Simulation summary

Task: estimate the r2SCAN-D4/SMD//B3LYP-D4 result for the aqueous oxidation of the Si-Si bond of SiF3-SiH2BH3⁻ (a cluster model of boron-doped silicon) by peracetic acid (stepwise oxidative pathway, 1 M etchant, 3 added explicit waters) (remark: this method missed its lab check).
Answer: Gibbs energy barrier at 25 °C (largest rise from the reactants or any minimum reached first) 35.2 kJ/mol and log10 of the Eyring rate per bond in s⁻¹ (25 °C, 1 mol/L of etchant) 6.6

Q: What does ωB97M-V/C-PCM//B3LYP-D4 give for the aqueous cleavage of the Si-N bond of the silicon oxynitride cluster model Si(OSiH3)(NH2)2-NHSiH3 by HF with H3PO4 (reactants plus 3 explicit H2O, preformed etchant complex conc. 1 M, associative mechanism) (remark: this method missed its lab check; probably overstates the barrier, as another protonated group would leave first; another of the molecules may react from a side branch more easily; ωB97M-V's Si-N barriers are far below those from measured etch rates)?
A: The Gibbs energy barrier at 25 °C (largest rise from the reactants or any minimum reached first, even off the path) is 81.6 kJ/mol and the log10 of the Eyring rate per bond in s⁻¹ (25 °C, 1 mol/L of preassociated etchant) is -1.5.

Q: What does PBE0-D3(BJ)/SMD//B3LYP-D4 give for the aqueous cleavage of the Si-N bond of SiF2-NH in the ring SiF2NH(SiH2NH) (a cluster model of silicon nitride) by OH⁻ (3 further explicit waters, etchant at 1 mol/L, associative path) (remark: this method missed its lab check; ωB97M-V's Si-N barriers are far below those from measured etch rates)?
A: The Gibbs energy barrier at 25 °C (largest rise from the reactants or any minimum reached first) is 38.7 kJ/mol and the log10 of the Eyring rate per bond in s⁻¹ (25 °C, 1 mol/L of etchant) is 6.0.

Task: estimate the ωB97M-V/C-PCM//B3LYP-D4 result for the wet-etch step cleaving the Si-H bond of SiH2(GeH3)-H (SiGe cluster model) with HF2⁻ and NH4⁺ in water (reactants plus 3 explicit H2O, preformed etchant complex conc. 1 M, associative mechanism) (remark: this method missed its lab check).
Answer: Gibbs energy barrier at 25 °C (largest rise from the reactants or any minimum reached first) 79.9 kJ/mol and log10 of the Eyring rate per bond in s⁻¹ (25 °C, 1 mol/L of preassociated etchant) -1.2

Q: What does LC-ωPBE-D3(BJ)/SMD//B3LYP-D4 give for the breaking of the Si-O bond in a cluster model of SiGe, SiH(GeH3)2-OH, by HF with H3O⁺ participation in the aqueous phase (reactants plus 3 explicit H2O, preformed etchant complex conc. 1 M, associative mechanism) (remark: this method missed its lab check)?
A: The Gibbs energy barrier at 25 °C (largest rise from the reactants or any minimum reached first) is 44.1 kJ/mol and the log10 of the Eyring rate per bond in s⁻¹ (25 °C, 1 mol/L of preassociated etchant) is 5.1.

Q: What does LC-ωPBE-D3(BJ)/SMD//B3LYP-D4 give for the aqueous cleavage of the W-O bond of WO2(OH)-OWO2OH (a cluster model of WO3) by F⁻ (no further explicit waters, etchant at 1 mol/L, a path on which the metal first binds the new group) (remark: this method missed its lab check; the metal has fewer neighbors than in many solids, so may react far more easily than its film; the metal may hold too few waters; with so few waters the barrier may be far off; ωB97M-V's barriers on metals are below measured ones; forms with a further bridge, which can be much lower, were left out)?
A: The Gibbs energy barrier at 25 °C (largest rise from the reactants or any minimum reached first) is 31.5 kJ/mol and the log10 of the Eyring rate per bond in s⁻¹ (25 °C, 1 mol/L of etchant) is 7.3.

Q: What does PBE0-D3(BJ)/SMD//B3LYP-D4 give for the aqueous cleavage of the Si-N bond of Si(SiH3)3-NHSiH3 (a cluster model of silicon-rich nitride) by water (helped by H3PO4) (explicit solvation by 3 extra waters, 1 molar etchant, direct channel, not via an adduct) (remark: this method missed its lab check; ωB97M-V's Si-N barriers are far below those from measured etch rates)?
A: The Gibbs energy barrier at 25 °C (largest rise from the reactants or any minimum reached first) is 44.8 kJ/mol and the log10 of the Eyring rate per bond in s⁻¹ (25 °C, 1 mol/L of etchant) is 5.0.

Q: What does ωB97M-V/C-PCM//B3LYP-D4 give for the aqueous cleavage of the In-As bond of In(OH)2(H2O)-AsH2 (a cluster model of InAs) by OH⁻ (6 further explicit waters, etchant at 1 mol/L, an alternative to the lowest path found, hydrolysis) (remark: this method missed its lab check; the vibrations don't confirm a saddle; the metal has fewer neighbors than in many solids, so may react far more easily than its film; the metal may hold too few waters; ωB97M-V's barriers on metals are below measured ones)?
A: The Gibbs energy barrier at 25 °C (largest rise from the reactants or any minimum reached first) is 141.0 kJ/mol.

Q: What does PBE0-D3(BJ)/SMD//B3LYP-D4 give for the aqueous cleavage of the Si-O bond of Si-OH at a corner of the cube Si8O12, whose other corners bear H (a cluster model of SiO2) by HF (3 extra explicit H2O, [etchant] = 1 M, associative alternative to the lowest pathway found) (remark: this method missed its lab check)?
A: The Gibbs energy barrier at 25 °C (largest rise from the reactants or any minimum reached first) is 67.0 kJ/mol.

Q: What does ωB97M-V/C-PCM//B3LYP-D4 give for F⁻-induced Si–Ge bond scission in the SiGe model cluster SiH2(GeH3)-GeH3 in water (with 6 extra explicit water molecules and 1 M etchant, via an associative route) (remark: this method missed its lab check; ωB97M-V's barriers for Ge and SiGe are far above those from measured etch rates)?
A: The Gibbs energy barrier at 25 °C (largest rise from the reactants or any minimum reached first) is 67.0 kJ/mol and the log10 of the Eyring rate per bond in s⁻¹ (25 °C, 1 mol/L of etchant) is 1.0.

Task: estimate the ωB97M-V/SMD//B3LYP-D4 result for the aqueous cleavage of the Si-C bond of SiF3-CH=CH2 (a cluster model of a low-k film, as made or after a plasma) by acid hydrolysis with H3O⁺ (3 extra explicit H2O, [etchant] = 1 M, associative alternative to the lowest pathway found) (remark: this method missed its lab check; probably too high, as the hydronium must stay beside the bond).
Answer: Gibbs energy barrier at 25 °C (largest rise from the reactants or any minimum reached first) 150.5 kJ/mol

Task: estimate the PBE0-D3(BJ)/SMD//B3LYP-D4 result for cleavage of the SiHF-Si back bond (the Si-Si bond) by water with H3PO4 as helper on an edge of a ten-atom Si cluster capped with H, representing a Si(100) face, in aqueous solution (3 extra explicit H2O, [etchant] = 1 M, associative alternative to the lowest pathway found) (remark: this method missed its lab check).
Answer: Gibbs energy barrier at 25 °C (largest rise from the reactants or any minimum reached first) 103.1 kJ/mol

Task: estimate the ωB97M-V/SMD//B3LYP-D4 result for the Ge–Si oxidation reaction between HO2⁻ and the Ge(OH)F2–SiH3 molecular cluster model of SiGe in aqueous solution (3 further explicit waters, etchant at 1 mol/L, a second alternative to the lowest path found, multistep oxidation) (remark: this method missed its lab check; ωB97M-V's barriers for Ge and SiGe are far above those from measured etch rates).
Answer: Gibbs energy barrier at 25 °C (largest rise from the reactants or any minimum reached first) 137.2 kJ/mol

Task: estimate the PBE0-D3(BJ)/SMD//B3LYP-D4 result for In-N bond breaking by HCl(aq) in InN modeled as an In(OH)2(H2O)-NH2 cluster (3 extra explicit H2O, [preassociated etchant] = 1 M, via initial coordination of the entering group to the metal) (remark: this method missed its lab check; the metal has fewer neighbors than in many solids, so may react far more easily than its film; the metal may hold too few waters; ωB97M-V's barriers on metals are below measured ones).
Answer: Gibbs energy barrier at 25 °C (largest rise from the reactants or any minimum reached first) 47.8 kJ/mol and log10 of the Eyring rate per bond in s⁻¹ (25 °C, 1 mol/L of preassociated etchant) 4.4

Task: estimate the ωB97M-V/SMD//B3LYP-D4 result for the aqueous cleavage of the Ge-Si bond of Ge(OH)F2-SiH3 (a cluster model of SiGe) by water (3 further explicit waters, in pure water, an alternative to the lowest path found, associative path) (remark: this method missed its lab check; rough, as a constrained structure stands in for a saddle; ωB97M-V's barriers for Ge and SiGe are far above those from measured etch rates).
Answer: Gibbs energy barrier at 25 °C (largest rise from the reactants or any minimum reached first) 197.1 kJ/mol

Q: What does ωB97M-V/C-PCM//B3LYP-D4 give for Mo-O bond breaking by H3PO4(aq) in MoO3 modeled as a MoO2(OH)-OMoO2OH cluster (3 extra explicit H2O, [etchant] = 1 M, incoming ligand coordinates to the metal first) (remark: this method missed its lab check; the metal has fewer neighbors than in many solids, so may react far more easily than its film; the metal may hold too few waters; ωB97M-V's barriers on metals are below measured ones; forms with a further bridge, which can be much lower, were left out)?
A: The Gibbs energy barrier at 25 °C (largest rise from the reactants or any minimum reached first) is 43.4 kJ/mol and the log10 of the Eyring rate per bond in s⁻¹ (25 °C, 1 mol/L of etchant) is 5.2.